Simulation summary

Q: What does transition-state theory on HSE06-D3(BJ)//r2SCAN+rVV10 with a CCSD(T) cluster correction give for the etch step (*O)SiF3 + HF(g) + NH3(g) → *OH + NH3(g) + SiF4(g) (HF breaking the last Si-O back bond, with NH3 as the proton's relay; once the site has reacted with 1 HF) on α-quartz SiO2(0001) with 9.7 F per nm² (1.44 nm² cell) (remark: r2SCAN+rVV10 missed its lab check on barriers; a barrierless path may exist)?
A: The log₁₀(k / 1 s⁻¹), barrier crossing from an intermediate, T = 25 °C is 0.7, the log₁₀(k / 1 s⁻¹), barrier crossing from an intermediate, T = 250 °C is 5.7 and the log₁₀(k / 1 s⁻¹), barrier crossing from an intermediate, T = 600 °C is 8.4.

Task: estimate the transition-state theory on rev-vdW-DF2//r2SCAN+rVV10 result for the etch step (*Ge)2(*GeF)GeF + HF(g) → (*Ge)2GeF2 + *GeHF (HF breaking the Ge-Ge dimer bond) on Ge(100)-(2×1), with one F on each dimer atom (1.28 nm² cell) (remark: r2SCAN+rVV10 missed its lab check on barriers).
Answer: base-10 logarithm of the first-order rate constant in s⁻¹ for reaction of the adsorbed reactant at 25 °C -6.5, base-10 logarithm of the first-order rate constant in s⁻¹ for reaction of the adsorbed reactant at 250 °C 1.7 and base-10 logarithm of the first-order rate constant in s⁻¹ for reaction of the adsorbed reactant at 600 °C 6.1

Q: What does transition-state theory on RPBE//r2SCAN+rVV10 give for the etch step *RuF3 + *F → RuF4(g) (the Ru is an adatom, and takes F from the terrace) on RuAl(110) with 4.0 F per nm² on the terrace (periodic surface cell, 1.00 nm² in area) (remark: not checked against measurements; its electronic state is in doubt; r2SCAN+rVV10's magnetism here may be an artefact; the products lie above the transition state)?
A: The log10 of the rate constant for crossing the barrier (in s⁻¹) at 25 °C is -6.5, the log10 of the rate constant for crossing the barrier (in s⁻¹) at 250 °C is 1.7 and the log10 of the rate constant for crossing the barrier (in s⁻¹) at 600 °C is 6.1.

Task: estimate the transition-state theory on r2SCAN+rVV10 result for the reaction CH3* + H* → CH4(g) (recombinative desorption) at a threefold atom at the trench's edge and the dimer atom that it bears (In-CH3 and As-H) on β2 phase of the otherwise clean InAs(001)-(2×4) surface (slab model with a 2.96 nm² lateral cell) (remark: this method missed its lab check on barriers; a higher saddle may lie on the way).
Answer: log10 of the rate constant in s⁻¹ at 400 °C 1.4, log10 of the rate constant in s⁻¹ at 550 °C 3.6 and log10 of the rate constant in s⁻¹ at 700 °C 5.0

Q: What does transition-state theory on HSE06-D3(BJ)//r2SCAN+rVV10 give for the ligand transfer F* + Al(C2H5)3 → C2H5* + AlF(C2H5)2, which hands C2H5 to a top Ga atom (originally bonded to 5 F) on GaF₃(011̄2) at its fivefold site (periodic surface cell, 2.01 nm² in area) (remark: r2SCAN+rVV10 missed its lab check on barriers; a lower path may exist; the products lie above the transition state)?
A: The log10 of the first-order rate constant in s⁻¹ for reaction of the adsorbed reactant at 150 °C is 6.2, the log10 of the first-order rate constant in s⁻¹ for reaction of the adsorbed reactant at 250 °C is 7.4 and the log10 of the first-order rate constant in s⁻¹ for reaction of the adsorbed reactant at 350 °C is 8.2.

Task: estimate the transition-state theory on HSE06-D3(BJ)//r2SCAN+rVV10 result for the reaction O-H* + AlCl3 → O-AlCl2* + HCl (first ligand exchange) on hydroxylated bixbyite In₂O₃(111), OH_br density = 3.4 nm⁻² (br = bridging) (slab model with a 1.78 nm² lateral cell) (remark: r2SCAN+rVV10 missed its lab check on barriers; the products lie above the transition state; the saddle may be that of another motion).
Answer: log₁₀ of the first-order rate constant for reaction from the adsorbed state, in s⁻¹, at 100 °C -0.7, log₁₀ of the first-order rate constant for reaction from the adsorbed state, in s⁻¹, at 200 °C 2.2, log₁₀ of the first-order rate constant for reaction from the adsorbed state, in s⁻¹, at 300 °C 4.1 and log₁₀ of the first-order rate constant for reaction from the adsorbed state, in s⁻¹, at 400 °C 5.4

Q: What does transition-state theory on r2SCAN+rVV10 give for the reaction N-Zr(C5H5)(NMe2)2* + N2H4 → N-Zr(C5H5)(NMe2)(NHNH2)* + HNMe2 (co-reactant's ligand exchange; following N-H* + ZrCp(NMe2)3 → N-Zr(C5H5)(NMe2)2* + HNMe2; the grafted Zr is bonded to one NH of the surface) on β-Si₃N₄(0001) surface with 6.0 NH₂/nm² and 6.0 NH/nm² (simulation box cross-sectional area: 1.50 nm2) (remark: this method missed its lab check on barriers)?
A: The log10 of the first-order rate constant in s⁻¹ for barrier crossing from the adsorbed state at 300 °C is 5.7 and the log10 of the first-order rate constant in s⁻¹ for barrier crossing from the adsorbed state at 400 °C is 6.6.

Q: What does transition-state theory on rev-vdW-DF2//r2SCAN+rVV10 give for the reaction GeCl3* + H* → GeCl2* + HCl(g) (elimination from an adsorbed fragment; the group's Cl leaves with the other site's H, and its Ge atom bonds to that site) at two bonded surface atoms (Ge-GeCl3 and Ge-H) on otherwise passivated Si(110):H surface (simulation box cross-sectional area: 1.25 nm2) (remark: not checked against measurements; the saddle may be that of another motion)?
A: The log₁₀(k/s⁻¹) for barrier crossing at 400 °C is 2.1, the log₁₀(k/s⁻¹) for barrier crossing at 600 °C is 5.0, the log₁₀(k/s⁻¹) for barrier crossing at 800 °C is 6.8 and the log₁₀(k/s⁻¹) for barrier crossing at 1000 °C is 8.0.

Q: What does transition-state theory on r2SCAN+rVV10 give for the reaction In (second layer) + Si (top layer) → In (top layer) + Si (second layer) (direct exchange between the top two layers; the two bonded atoms swap places directly, with no adatom or vacancy to help) on clean silicon (001) 2×1 surface under an equibiaxial in-plane strain of −3.0% (slab model with a 2.22 nm² lateral cell) (remark: not checked against measurements; the surface rearranged as it relaxed)?
A: The lg(k/s⁻¹), intermediate → TS, at 400 °C is 8.3, the lg(k/s⁻¹), intermediate → TS, at 600 °C is 9.5, the lg(k/s⁻¹), intermediate → TS, at 800 °C is 10.2 and the lg(k/s⁻¹), intermediate → TS, at 1000 °C is 10.7.

Task: estimate the transition-state theory on rev-vdW-DF2//r2SCAN+rVV10 result for the ligand transfer F* + Hhfac → hfac* + HF, which hands hfac to a top Al atom (originally bonded to 5 F) on (112̄0) facet of α-AlF₃ (periodic surface cell, 1.39 nm² in area) (remark: r2SCAN+rVV10 missed its lab check on barriers).
Answer: log10 of the first-order rate constant in s⁻¹ for reaction of the adsorbed reactant at 150 °C -2.1, log10 of the first-order rate constant in s⁻¹ for reaction of the adsorbed reactant at 250 °C 0.9 and log10 of the first-order rate constant in s⁻¹ for reaction of the adsorbed reactant at 350 °C 3.0

Q: What does transition-state theory on HSE06-D3(BJ)//r2SCAN+rVV10 with a ωB97M-V cluster correction give for the reaction Si-H* + Al(OiPr)3 → Si-Al(OiPr)2* + iPrOH (ligand exchange on a hydrogen-ended surface) on Si(100)-(2×1), with one H on each dimer atom (1.18 nm² cell) (remark: not checked against measurements; crowded by its periodic images; the products lie above the transition state)?
A: The log10 of the first-order rate constant in s⁻¹ for barrier crossing from the adsorbed state at 100 °C is -1.3, the log10 of the first-order rate constant in s⁻¹ for barrier crossing from the adsorbed state at 200 °C is 1.7, the log10 of the first-order rate constant in s⁻¹ for barrier crossing from the adsorbed state at 300 °C is 3.7 and the log10 of the first-order rate constant in s⁻¹ for barrier crossing from the adsorbed state at 400 °C is 5.1.

Q: What does transition-state theory on ωB97M-V//r2SCAN+rVV10 give for the reaction NH3(g) → NH2* + H* (dissociative adsorption; NH2 goes to the Ga atom and H to the N atom) at two bonded surface atoms (bare Ga and bare N) on clean (101̄0) surface of GaN strained in-plane by −1.5% (slab model with a 1.28 nm² lateral cell) (remark: r2SCAN+rVV10 missed its lab check on barriers)?
A: The log₁₀ of the first-order rate constant for reaction from the adsorbed state, in s⁻¹, at 700 °C is 8.8, the log₁₀ of the first-order rate constant for reaction from the adsorbed state, in s⁻¹, at 900 °C is 9.6 and the log₁₀ of the first-order rate constant for reaction from the adsorbed state, in s⁻¹, at 1100 °C is 10.2.

Q: What does transition-state theory on rev-vdW-DF2//r2SCAN+rVV10 give for the etch step *InCl2 + Cl2(g) → *InCl2-Cl + Cl (on 1 As and 1 In), where Cl is shared with In (Cl2 splitting its Cl-Cl bond; once the site has reacted with 2 Cl2) on bare In0.5Ga0.5As(110) (1.46 nm² cell) (remark: not checked against measurements; a barrierless path may exist; a lower path may exist; a surface atom is also pulled from its site; the alloy is an ordered stand-in; the saddle may be that of another motion; this method's largest rise lies between other states)?
A: The log10 of the rate coefficient in s⁻¹ for crossing the activation barrier from an intermediate, 25 °C is 8.4, the log10 of the rate coefficient in s⁻¹ for crossing the activation barrier from an intermediate, 250 °C is 10.0 and the log10 of the rate coefficient in s⁻¹ for crossing the activation barrier from an intermediate, 600 °C is 10.8.

Task: estimate the transition-state theory on r2SCAN+rVV10 result for the reaction O-H* + WF6 → O-WF5* + HF (first ligand exchange) on hydroxylated monoclinic-phase HfO₂(1̄11) at 2.3 terminal OH, 2.3 bridging OH and 2.3 H₂O per nm² (simulation box cross-sectional area: 1.31 nm2) (remark: this method missed its lab check on barriers; a higher saddle may lie on the way; the products lie above the transition state).
Answer: log10 of the first-order rate constant in s⁻¹ for barrier crossing from the adsorbed state at 100 °C -1.7, log10 of the first-order rate constant in s⁻¹ for barrier crossing from the adsorbed state at 200 °C 1.5, log10 of the first-order rate constant in s⁻¹ for barrier crossing from the adsorbed state at 300 °C 3.5 and log10 of the first-order rate constant in s⁻¹ for barrier crossing from the adsorbed state at 400 °C 5.0

Q: What does transition-state theory on r2SCAN+rVV10 give for the ligand transfer O* + MoF6 → O-MoF5* + F*, which hands F to a top Al atom (originally bonded to 3 O) on clean surface of amorphous Al₂O₃ (periodic surface cell, 1.11 nm² in area) (remark: not checked against measurements; a higher saddle may lie on the way; a ligand has nearly transferred in the adsorbed state; one patch of a glass that a learned potential made)?
A: The log10 of the first-order rate constant in s⁻¹ for reaction of the adsorbed reactant at 150 °C is 11.5, the log10 of the first-order rate constant in s⁻¹ for reaction of the adsorbed reactant at 250 °C is 11.9 and the log10 of the first-order rate constant in s⁻¹ for reaction of the adsorbed reactant at 350 °C is 12.1.

Q: What does transition-state theory on RPBE//r2SCAN+rVV10 give for the reaction O-H* + O-TiI3* → (O)2TiI2* + HI (later ligand exchange; following O-H* + TiI4 → O-TiI3* + HI; the grafted Ti is bonded to one O and one OH of the surface) on hydroxylated anatase TiO2(001), with 4.7 terminal OH per nm² (1.28 nm² cell) (remark: r2SCAN+rVV10 missed its lab check on barriers)?
A: The log10 of the rate constant in s⁻¹ at 100 °C is 10.1, the log10 of the rate constant in s⁻¹ at 200 °C is 10.5, the log10 of the rate constant in s⁻¹ at 300 °C is 10.8 and the log10 of the rate constant in s⁻¹ at 400 °C is 11.0.